With r2SCAN+SOC, we obtain for SrCsSbBr6 (P312) a r2SCAN+SOC band gap of 3.03 eV. Calculations on Th2LiNa3S6 (C2/m) with r2SCAN+SOC yield a r2SCAN+SOC band gap of 3.21 eV. With r2SCAN+SOC, we obtain for InAuBa2O4 (P4/mmm) a r2SCAN+SOC band gap of 2.07 eV. With r2SCAN+SOC, we obtain for AuYBaTeSe2 (Cmcm) a r2SCAN+SOC band gap of 1.09 eV.